Simulation summary

r2SCAN meta-GGA gives Bi2GeO5 (space group C2/m) a D$_{calc}$ of 8.38 g/cm3, an energy above the convex hull of competing phases of 58 meV/atom and a cohesion energy of 4.31 eV per atom.
r2SCAN meta-GGA gives PrY$_{31}$Ag$_{32}$ (space group No. 229) a D$_{calc}$ of 6.89 g/cm3, an energy above the convex hull of competing phases of -1 meV/atom and a total DOS at the Fermi energy of 0.57 per eV per atom.
r²SCAN+rVV10 gives Ge$_{2}$AsTe$_{3}$ (space group No. 71) a D$_{calc}$ of 6.52 g/cm3, an energy above the convex hull of competing phases of 109 meV/atom, a cohesion energy of 3.06 eV per atom and a total DOS at the Fermi energy of 0.46 per eV per atom.
r2SCAN meta-GGA gives Ag$_{13}$Zn$_{2}$ (space group No. 12) a D$_{calc}$ of 10.07 g/cm3, an energy above the convex hull of competing phases of 9 meV/atom, a cohesion energy of 2.69 eV per atom and a total DOS at the Fermi energy of 0.27 per eV per atom.
r²SCAN+rVV10 gives Tl$_{2}$CO$_{3}$ (space group No. 12) a D$_{calc}$ of 7.58 g/cm3, an energy above the convex hull of competing phases of -172 meV/atom and a cohesion energy of 4.71 eV per atom. Measurements on it find a density of 7.11 g/cm³ (monoclinic, 298 K).
r2SCAN meta-GGA predicts that Ba$_{2}$FeNbO$_{6}$ (space group No. 225) has a D$_{calc}$ of 6.45 g/cm3, an energy above the convex hull of competing phases of -17 meV/atom and a cohesion energy of 6.07 eV per atom.
r²SCAN+rVV10 gives KSnAs (space group No. 186) a D$_{calc}$ of 4.15 g/cm3, an energy above the convex hull of competing phases of -37 meV/atom and a cohesion energy of 2.97 eV per atom.
r²SCAN+rVV10 gives Ag$_{2}$CuSbSe$_{4}$ (space group No. 82) a D$_{calc}$ of 5.87 g/cm3, an energy above the convex hull of competing phases of 36 meV/atom and a cohesion energy of 3.16 eV per atom.